Computed values

Q: What does PBEsol give for wurtzite SiGe (P63mc) (-2.4% biaxial strain in the (0001) plane)?
A: The shear sound speed (polycrystalline) is 3.786 km/s and the θD^el is 458.2 K.

Task: estimate the PET-OMAD-S (machine-learned potential) result for Na₄Mg₃ZnAs₄ (I4̄2m).
Answer: shear sound speed (polycrystalline) 2.435 km/s and θD^el 287.3 K

Task: estimate the PBEsol result for SnSi₃ (P4̄m2) (-1.6% [100] uniaxial strain).
Answer: shear sound speed (polycrystalline) 3.581 km/s and θD^el 416.4 K

Q: What does PET-OMAD-S (machine-learned potential) give for K₄ZnAsP (R3m)?
A: The shear sound speed (polycrystalline) is 1.800 km/s and the θD^el is 184.3 K.

Q: What does PBEsol give for MgZnO₂ (R3̄m) ((0001) biaxial strain, ε = +4.5%)?
A: The shear sound speed (polycrystalline) is 3.523 km/s and the θD^el is 541.3 K.

Task: estimate the PBEsol result for NaLiBr2 (P4/mmm).
Answer: shear sound speed (polycrystalline) 2.076 km/s and θD^el 240.4 K

Q: What does PET-OMAD-S (machine-learned potential) give for Ta₃NbP₄ (C2)?
A: The shear sound speed (polycrystalline) is 3.213 km/s and the θD^el is 427.3 K.

Task: estimate the PBEsol result for Al₃P₂As (P3m1).
Answer: shear sound speed (polycrystalline) 3.921 km/s and θD^el 469.2 K

Task: estimate the PET-OMAD-S (machine-learned potential) result for Be₃ZnSe₄ (P4̄3m).
Answer: shear sound speed (polycrystalline) 3.062 km/s and θD^el 384.7 K

Task: estimate the PBEsol result for MgZn₃O₄ (Cm).
Answer: shear sound speed (polycrystalline) 2.884 km/s and θD^el 424.2 K

Task: estimate the PBEsol result for CsRb3Cl4 (Pm-3m).
Answer: shear sound speed (polycrystalline) 1.614 km/s and θD^el 161.2 K

Task: estimate the PBEsol result for GaAlPSb (Pmm2) (-2.4% [010] uniaxial strain).
Answer: shear sound speed (polycrystalline) 2.938 km/s and θD^el 337.8 K

Q: What does PBEsol give for CsRb3F4 (Pm-3m)?
A: The shear sound speed (polycrystalline) is 1.794 km/s and the θD^el is 208.7 K.

Task: estimate the PBEsol result for InAl₃Sb₂As₂ (P4̄m2).
Answer: shear sound speed (polycrystalline) 2.603 km/s and θD^el 286.6 K

Task: estimate the PET-OMAD-S (machine-learned potential) result for MgZnSe₂ (Cm).
Answer: shear sound speed (polycrystalline) 2.084 km/s and θD^el 241.0 K

Q: What does PET-OMAD-S (machine-learned potential) give for CoIr₂Al₃ (P3̄m1)?
A: The shear sound speed (polycrystalline) is 2.965 km/s and the θD^el is 421.7 K.